| compound | symmetry | case | method | result |
|---|---|---|---|---|
| Nb₂WSi₃Ge₃ | C2 | - | DFT (r2SCAN) | mean separation ⟨d⟩ between silicon and its 14 closest neighbors 2.879 angstrom; mean separation ⟨d⟩ between germanium and its 14 closest neighbors 2.881 angstrom |
| Pd₆Al₅ | C2/m | Cu at the Pd position (13-fold site), 1 in 18 | DFT (r2SCAN) | average DOS within approximately ±0.4 eV of the Fermi level 0.349 states/eV per atom |
| SrMg₁₁Pt | C2/m | - | OFR2 | average DOS within approximately ±0.4 eV of the Fermi level 0.491 states/eV per atom |
| Y₃Se₂ | R3̄m | - | r²SCAN-L | average DOS within approximately ±0.2 eV of the Fermi level 0.880 states/eV per atom |